With revPBE+D3(BJ), we obtain for a Pb-for-Na substitution in Cs2Na2PBr [P4mm] (25% Pb-doped) a net spin moment of the cell of 1 μB and a largest spin moment on one atom of 0.084 μB.
With DFT-PBE, we obtain for a Sb-for-Sn substitution in Sr2HfSnO6 [I4/m] (substitution level 1/4) (remark: doubtful) a net spin moment of the cell of 0.112 μB and a largest spin moment on one atom of 0.030 μB.
Calculations on a neutral vacancy on the In sublattice in InGaAlN3 [Imm2] (30 atoms per supercell) with DFT-PBE yield a net spin moment of the cell of 3 μB and a largest spin moment on one atom of 0.653 μB.
Calculations on a neutral vacancy on the Mg sublattice (site 2 of 3) in Mg5ZnO6 [P2/m] (24 atoms per supercell) with PBE+D3(BJ) yield a net spin moment of the cell of 1.999 μB and a largest spin moment on one atom of 0.242 μB.
Calculations on a Pb-for-Al substitution in LaYAl2O6 [R32] (substitution level 1/8) with DFT-PBE yield a net spin moment of the cell of 1 μB and a largest spin moment on one atom of 0.272 μB.
Calculations on a Nb-for-Ti substitution (site 2 of 2) in ordered Hf0.25Ti0.75O2 [P-4m2] (8.33% Nb-doped) with vdW-DF-C09 (remark: doubtful) yield a net spin moment of the cell of 0.316 μB and a largest spin moment on one atom of 0.061 μB.
With PBE+rVV10L, we obtain for Bi substituting for Mn in MgMnTe2 [P-4m2] (1 in 8) a net spin moment of the cell of 4.001 μB and a largest spin moment on one atom of 4.154 μB.
Calculations on a neutral vacancy on the Ga sublattice in CuAu-ordered Ga0.5Al0.5As [P-4m2] (32 atoms per supercell) with DFT-PBE (remark: doubtful: the moment doesn't fit the electron count, so bands are partly filled on this k-mesh) yield a net spin moment of the cell of 1.884 μB and a largest spin moment on one atom of 0.125 μB.
Calculations on a neutral vacancy on the Ba sublattice (site 1 of 2) in 1:2 ordered perovskite Ba3MgNb2O9 (30 atoms per supercell) with DFT (LDA) yield a net spin moment of the cell of 1.964 μB and a largest spin moment on one atom of 0.363 μB.
Calculations on a Ge-for-As substitution (next to 4 Al) in InGa2Al2As5 [R3m] (20% Ge-doped) with DFT-PBE (remark: doubtful) yield a net spin moment of the cell of 0.156 μB and a largest spin moment on one atom of 0.049 μB.
With DFT-PBE, we obtain for a neutral vacancy on the N sublattice (next to 3 Ge and 1 Mg) in MgGeN2 [P3m1] ((0001) biaxial strain ε = +2% (indexed on the ordered crystal's axes), 36 atoms per cell) (remark: doubtful) a net spin moment of the cell of 0.119 μB and a largest spin moment on one atom of 0.016 μB.
With vdW-DF-cx, we obtain for a Bi-for-Pb substitution in pre-perovskite PbTiO3 [I4/m] (substitution level 1/8) (remark: doubtful) a net spin moment of the cell of 0.006 μB and a largest spin moment on one atom of 0.001 μB.